Simulation summary

Crystal & Space group & System & Functional & Remark & Result \\
\hline
ScAl3 & No. 221 & phosphorus interstitial defect, lowest-energy site, P coordinated by 5 Al and 4 Sc, host Al pushed off lattice sites, P from PH3 with H2 released & PBEsol on rescaled r²SCAN geometries & not checked against measurements & heat of solution without zero-point correction 1.85 eV; solution energy with zero-point vibrational energy (ZPVE) evaluated at the r2SCAN level 1.67 eV \\
amorphous SiO2 of low density & - & one H2 molecule, at one cell's lowest site, centred 3.11 Å from the nearest atom of the undisturbed glass, closest contact H to O 2.77 Å & r²SCAN on r²SCAN+rVV10 geometries & not checked against measurements; the glass is a bond-switching model & solution energy (relative to the free gas, negative if bound) -0.04 eV \\